Simulation summary

r²SCAN gives the (0 0 1) facet of GaNi6Si (space group P4/mmm) a surface energy of 2.2 J/m².